An O atom (bonded to 1 In and 2 Ga; 2.97 Å from the defect) at an O vacancy holding one H (charge +1; as H on metal; the missing O was bonded to 2 Ga and 1 Zn; nearest metals Ga at 1.7 Å, Zn at 1.8 Å, Ga at 2.8 Å, Zn at 3.4 Å and Ga at 3.7 Å) in a-InGaZnO₄ at a low density of 5.24 g/cm³ was studied in HSE06 on r2SCAN geometries (remark: such values missed their lab check; a learned potential made the glass; the structure isn't a minimum in HSE06; includes a lasting rearrangement of the glass), where its quadrupole coupling C_Q of ¹⁷O equals 6.14 MHz.
Interstitial C in OsAl [Pm-3m] (most stable site, C next to 2 Al and 4 Os) was studied in r²SCAN (remark: rough, from a coarse k-mesh), where its relaxation volume equals 7.7 Å³.